optB86b-vdW gives the (110) surface of VMnRuCo (F-43m) (8.2 Å film) (remark: doubtful) a magnetization M of 1.0 μB/atom.